DFT (r2SCAN) predicts that an isolated Hf solute atom in intermetallic Ti2Rh5Al (space group Pbam, #55) has a hafnium heat of solution of -2.34 eV, a Hf solution enthalpy at saturation of 0.11 eV and a change in supercell volume due to one Hf atom of 4.8 Å^3.
DFT (r2SCAN) gives an isolated Hf solute atom in ScTiN2 (scandium titanium nitride) (space group R-3m, #166) a hafnium heat of solution of -2.93 eV, a Hf solution enthalpy at saturation of 0.52 eV and a change in supercell volume due to one Hf atom of 5.4 Å^3.
DFT (r2SCAN) predicts that an isolated Hf solute atom in intermetallic Zr2Co3Ga (space group P63/mmc, #194) has a hafnium heat of solution of -0.56 eV, a Hf solution enthalpy at saturation of 0.15 eV and a change in supercell volume due to one Hf atom of -1.2 Å^3.
DFT (r2SCAN) gives a dilute Hf solute in Mo3B2 (space group P4/mbm) a hafnium heat of solution of -0.85 eV, a Hf solution enthalpy at saturation of 0.31 eV and a change in supercell volume due to one Hf atom of 3.9 Å^3.